Computed values

amorphous Si3N4 surface with 4.3 NH2 nm⁻² and 4.3 NH nm⁻², reaction [C11H19O2]* + HfCl4 → Cl* + [C11H19O2]HfCl3 at a full inhibitor layer of 2,2,6,6-tetramethyl-3,5-heptanedione (enol) (bound by Hthd + NH2* → C11H19O2* + NH3; 1.7 per nm²), surface cell area 1.16 nm², p = 10 Pa / transition-state theory on HSE06-D3(BJ)//r2SCAN+rVV10 (remark: not checked against measurements; from a constrained structure, not a true saddle; its edge-sharing tetrahedra may be unusually reactive; one patch of a glass that a learned potential made; the slab has a lower form; with estimated vibrations) / log10 of the first-order rate constant for reaction of the adsorbed species, in s⁻¹, at 250 °C -19.8
amorphous SiO2 with 4.1 OH/nm², reaction O-[C3H9Si]* + MoO2Cl2 → O-MoO2Cl* + [C3H9Si]Cl at a full inhibitor layer of (diethylamino)trimethylsilane (bound by SiMe3(NEt2) + H* → SiC3H9* + C4H11N; 2.8 per nm²), less one molecule per cell,, surface cell area 1.45 nm², p = 10 Pa / transition-state theory on ωB97M-V//r2SCAN+rVV10 (remark: not checked against measurements; one patch of a glass that a learned potential made; the slab has a lower form; with estimated vibrations) / log10 of the first-order rate constant for reaction of the adsorbed species, in s⁻¹, at 400 °C 2.1